According to r2SCAN+U+rVV10, Co(O2)F2 in P2/c, no. 13 has an energy separation between the spin-up and spin-down valence-band maxima of 0.00 eV.